Calculated properties

Q: What does LAK on r2SCAN geometries give for InGaZnO₄ (R3m) containing 1.4×10²¹ cm⁻³ of La_Ga defects (11.1% of Ga sites) (Ga and Zn on separate crystal planes, periodically arranged neutral dopants, cell fixed to the undoped r2SCAN one, spin-orbit interaction omitted) (remark: not checked against measurements)?
A: The ratio of doped to pristine conduction band velocity where E_F would lie with one electron per dopant, corrected for the array's zone folding is 0.99, the spectral weight of the unfolded conduction band at the level corresponding to one electron per dopant is 90 %, the La-projected weight of the conduction band at the E_F expected for one electron per dopant is 1.9 % and the conduction-band character from the original atom on the dopant site before substitution, at the one-electron-per-dopant Fermi level is 1.9 %.

Task: estimate the LAK on r2SCAN geometries result for Mg-doped Ge (Fd-3m, 6.8×10²⁰ cm⁻³, 1.56 at.% substitutional Mg) (periodic neutral impurities, r2SCAN lattice of the undoped host, spin-orbit coupling neglected, conduction band minimum taken at the L point) (remark: not checked against measurements; the band is ill-defined at some k-points; the mass is rough, as the band is strongly mixed).
Answer: doped-to-undoped band velocity ratio at the Fermi surface, corrected for supercell band folding 0.86

Q: What does r2SCAN meta-GGA give for Zn2SnO4 (P4122) with Sb on 12.5% of the Zn sites (3.1×10²¹ cm⁻³) (periodic array of neutral dopants, site beside 4 O, at the undoped r2SCAN lattice, site symmetry 2, no spin-orbit coupling) (remark: not checked against measurements; its carriers are neither clearly free nor bound)?
A: The ratio of doped to pristine conduction band velocity where E_F would lie with one electron per dopant, corrected for the array's zone folding is 0.76, the spectral weight of the unfolded conduction band at the level corresponding to one electron per dopant is 66 %, the Sb-projected weight of the conduction band at the E_F expected for one electron per dopant is 11 % and the conduction-band character from the original atom on the dopant site before substitution, at the one-electron-per-dopant Fermi level is 3.3 %.

Task: estimate the r2SCAN meta-GGA result for InSb (F-43m) with Al on 3.12% of the In sites (4.5×10²⁰ cm⁻³) (periodic array of neutral dopants, at the undoped r2SCAN+rVV10 lattice, no spin-orbit coupling) (remark: not checked against measurements).
Answer: ratio of doped to pristine conduction band velocity where E_F would lie with one electron per dopant, corrected for the array's zone folding 0.99, spectral weight of the unfolded conduction band at the level corresponding to one electron per dopant 99 %, Al-projected weight of the conduction band at the E_F expected for one electron per dopant 0.9 % and conduction-band character from the original atom on the dopant site before substitution, at the one-electron-per-dopant Fermi level 1.7 %

Task: estimate the r2SCAN meta-GGA result for the P6₃mc phase of ZnO with 1.39% of its zinc atoms replaced by cadmium (5.9×10²⁰ cm⁻³) (periodic dopants in charge state q = 0, undoped lattice parameters from r2SCAN, w/o SOC) (remark: not checked against measurements).
Answer: ratio of doped to pristine conduction band velocity where E_F would lie with one electron per dopant, corrected for the array's zone folding 1, spectral weight of the unfolded conduction band at the level corresponding to one electron per dopant 99 %, Cd-projected weight of the conduction band at the E_F expected for one electron per dopant 1.6 % and conduction-band character from the original atom on the dopant site before substitution, at the one-electron-per-dopant Fermi level 0.6 %

Task: estimate the r2SCAN meta-GGA result for Nb_Zn-doped MgZnO₂ (Pmc21) at 6.25% site fraction, 1.3×10²¹ Nb/cm³ (atomically ordered alloy, neutral dopants on a regular lattice, r2SCAN cell of the dopant-free crystal, SOC off) (remark: not checked against measurements).
Answer: doped-to-undoped band velocity ratio at the Fermi surface, corrected for supercell band folding 0.97, unfolded-band spectral weight at k_F 94 %, Nb-derived fraction of the band at the Fermi level E_F 3.0 % and Fermi-surface band character from the original atom on the dopant site, before substitution 1.9 %

Task: estimate the LAK on r2SCAN geometries result for bromine-doped cubic ZnS (space group F-43m), 1.56% S-site substitution, 4.0×10²⁰ cm⁻³ (periodic dopants in charge state q = 0, undoped lattice parameters from r2SCAN, w/o SOC) (remark: not checked against measurements).
Answer: doped-to-undoped band velocity ratio at the Fermi surface, corrected for supercell band folding 0.99, unfolded-band spectral weight at k_F 97 %, Br-derived fraction of the band at the Fermi level E_F 1.1 % and Fermi-surface band character from the original atom on the dopant site, before substitution 0.9 %

Q: What does LAK on r2SCAN geometries give for bulk BAs (F-43m) in which 1.56% of the boron sites are occupied by silicon (impurity density 5.7×10²⁰ cm⁻³) (periodic dopants in charge state q = 0, undoped lattice parameters from r2SCAN, w/o SOC) (remark: not checked against measurements)?
A: The doped-to-undoped band velocity ratio at the Fermi surface, corrected for supercell band folding is 0.98, the unfolded-band spectral weight at k_F is 94 %, the Si-derived fraction of the band at the Fermi level E_F is 3.3 % and the Fermi-surface band character from the original atom on the dopant site, before substitution is 0.7 %.